When the reaction GaCl3(g) + H* → GaCl2* + HCl(g) (exchange with a surface group; the molecule's Cl atom bonds to the surface group's H atom, and the rest of the molecule stays on the surface) at a surface Ga atom on GaN(0001):H (H on three top atoms in four, 1.05 nm² cell) is calculated with rev-vdW-DF2//r²SCAN+rVV10 (remark: not checked against measurements), the pre-reaction adsorption energy, negative when bound is -1.43 eV, the energy change on going from the separated reactants to the separated products is -0.90 eV, the reaction energy from separated reactants to adsorbed products, before desorption is -1.13 eV and the energy of desorption of the gaseous product is 0.23 eV.
When a freestanding (001)-oriented HfO₂ thin film 6 cation layers thick, cut from the ferroelectric orthorhombic Pca2_1 phase (polar axis c, 1×2 cell, with 2 × (OH⁻ added on the positive face and H⁺ added on the negative face), doped with 1 Nb for Hf and 1 N for O per 52 Å² cell, dopants in the outermost cation layer at the polarization's positive face) is calculated with r²SCAN+rVV10 (remark: this method missed its lab check; includes a lasting rearrangement of the host), the segregation energy from the film's middle (negative if favorable) is -1.242 eV per Nb.